DFT results

| formula | symmetry | case | method | remark | result |
|---|---|---|---|---|---|
| Ba3SiS5 (010) surface | Pnma | terminated by Ba over S | r2SCAN+rVV10 | - | outer atoms move out from slab middle (Ba) -0.41 Å |
| LaSbO4 | P2_1/c | Si-on-Sb substitution (Si(Sb)) | DFT-HSE06 | further charges may be stable | transition level above valence band (+1/-1) 1.67 eV; transition level below conduction band (+1/-1) 3.29 eV |
| In2TeSe4 | I4/m | Sb on Te's site | r2SCAN+rVV10 with HSE06 band edges | - | zero phonon line (hole capture at charge -1) 1.71 eV; relaxation energy (hole capture at charge -1) 0.16 eV; emission peak if radiative (hole capture at charge -1) 1.55 eV; emission width at 300 K (hole capture at charge -1) 0.21 eV |
| Ca2PdO4 | Pbam | Pd-on-Ca antisite (Pd(Ca)) | r2SCAN with HSE06 band edges | further charges may be stable | transition level above valence band (+2/+1) 0.30 eV; transition level below conduction band (+2/+1) 2.14 eV; transition level above valence band (+1/0) 1.37 eV; transition level below conduction band (+1/0) 1.07 eV |
| In2MoO4(TeO3)2 | P2_1/c | Sb-on-Te substitution (Sb(Te)), site 4e at 0.19 0.19 0.47, in the growth that favours it most | r2SCAN+rVV10 with HSE06 band edges | - | formation energy with Fermi level at valence band top (charge +1) -0.85 eV; formation energy with Fermi level at valence band top (charge 0) 1.45 eV; formation energy with Fermi level at valence band top (charge -1) 3.12 eV |
| Tb5Sb3 (0001) surface | P6_3/mcm | terminated by a half layer of Tb over Tb3Sb3 | r2SCAN+rVV10 | - | outer atoms move out from slab middle (Tb) -0.05 Å |
| TlPd2Se3 (0001) surface | P-3m1 | terminated by Tl over 3 Se | DFT-r2SCAN | - | surface energy 0.12 J/m² |
| SrGa2Si2O8 feldspar | - | Mg-on-Ga substitution (Mg(Ga)), site 8f at 0.13 0.07 0.88 | DFT-HSE06 | further charges may be stable | transition level above valence band (0/-1) 1.07 eV; transition level below conduction band (0/-1) 4.79 eV |
| cassiterite (SnO2) | - | Zn–Zn complex (Zn(Sn)–Zn(Sn)) | PBE0 | Zn_Sn–Zn_Sn(-4) may not be converged | binding energy (positive if they attract) (Zn_Sn(-2) + Zn_Sn(-2) → Zn_Sn–Zn_Sn(-4)) -1.52 eV |
| Bi4Cu4S9 | Pnma | F on S's site, site 4c at 0.03 0.25 0.88 | DFT-HSE06 | - | transition level above valence band (+1/-1) 1.01 eV; transition level below conduction band (+1/-1) 0.53 eV |
| GGG (Gd3Ga5O12) | - | - | DFT-r2SCAN | - | net magnetic moment 0.00 μB per atom |
| Al2GeSe (101) surface | I-42d | terminated by a half layer of Al over Se, from the bulk band edges | DFT-r2SCAN | - | electron affinity 3.55 eV |